Simulation summary

Within PET-OMat-S (machine-learned potential), intermetallic RuCuAl₂ (No. 123) (remark: without LO-TO splitting) is found to have a highest-frequency Γ mode without LO–TO splitting of 413 cm-1.